Calculated properties

LAK on r2SCAN geometries run on C2/m β-Ga2O3 with 1.67% H substitution on the O sublattice (9.5×10²⁰ dopants/cm³), neutral dopants periodically arranged on C_s sites adjoining 3 Ga (including 1 tetrahedral), undoped lattice constants from r2SCAN, SOC omitted (remark: the same calculation in HSE06 missed its lab check; another form is close in energy, and other methods may prefer it; the Fermi level is uncertain) finished: ε_F − ε_v = 4.213 eV, increase in the optical gap ΔE_g,opt = 0.971 eV
TASK on r2SCAN geometries run on InGaZnO4 (R3m) with Zr on 6.25% of the In sites (7.7×10²⁰ cm⁻³), crystal with Ga and Zn in separate layers, periodic array of neutral dopants, at the undoped r2SCAN lattice, no spin-orbit coupling (remark: the same calculation in HSE06 missed its lab check) finished: ε_F − ε_v = 3.587 eV, increase in the optical gap ΔE_g,opt = 0.919 eV, optical effective mass of the conduction electrons = 0.403 mₑ, bare plasma frequency ω_p = 1.62 eV
HSE06 on r2SCAN geometries run on SnO2 (P42/mnm) heavily doped with Cl to 1.1×10²¹ cm⁻³ (2.08% substitution of O), ordered uncharged dopants of point symmetry mm2, r2SCAN-optimized lattice of the undoped material, spin-orbit effects ignored (remark: this method missed its lab check; another form is close in energy, and other methods may prefer it) finished: ε_F − ε_v = 4.069 eV, increase in the optical gap ΔE_g,opt = 1.434 eV, optical effective mass of the conduction electrons = 0.378 mₑ, bare plasma frequency ω_p = 2.05 eV
DFT (r2SCAN) run on 4H polytype of SiC (P6₃mc) in which arsenic occupies 1.56% of the carbon sites (7.6×10²⁰ dopants per cm³), neutral dopants periodically arranged on hexagonal sites (4 Si neighbors, symmetry 3m), undoped lattice constants from r2SCAN, SOC omitted (remark: the same calculation in HSE06 missed its lab check; another form is close in energy, and other methods may prefer it; the Fermi level is uncertain) finished: ε_F − ε_v = 2.800 eV